r²SCAN predicts that the (111) intrinsic stacking fault in BeTe (beryllium telluride) in F-43m has an expansion normal to the fault of 0.042 Å and a step in an electron's potential energy across the fault (going towards the cation face) of -0.043 eV.